Computed values

Formula  Symmetry  Case  Theory  Average lateral strain [%]
wurtzite BN  -  uniaxial strain ∥ [11-20]: +3%  DFT (PBEsol)  -0.292
Ga4Te2SeS  P3m1, trigonal  uniaxial strain ∥ [11-20]: -1.6%  PBE+D3(BJ)  0.396
Au3Pd2Cu2Al2  P3m1, trigonal  uniaxial strain ∥ [0001]: +0.75%  DFT (PBEsol)  -0.226
Ni3IrGe2Si2  I4mm, tetragonal  uniaxial strain ∥ [110]: -2%  DFT (PBE)  0.929
InGaAlSb3  P3m1, trigonal  uniaxial strain ∥ [11-20]: +3.6%  DFT (PBEsol)  -1.008
Pt3In5Al  P3m1, trigonal  uniaxial strain ∥ [0001]: -1.5%  DFT (PBEsol)  0.574
TiVO4  P-421m, tetragonal  uniaxial strain ∥ [001]: -1%  DFT (PBEsol)  0.310
Sc2Ge2Te5  P-3m1, trigonal  uniaxial strain ∥ [1-100]: +2%  rev-vdW-DF2  -0.475